Calculated properties

reaction Ni(PF3)4(g) + 1/2 [Al(N(CH3)2)3]2(g) → NiAl(s) + 4 PF3(g) + 3 CH3NCH2(g) + 3/2 H2(g); optB88-vdW//rev-vdW-DF2 (remark: this method missed its lab check, putting depositions too far uphill); reaction free energy with each gas at 1 bar (200 °C) -0.01 eV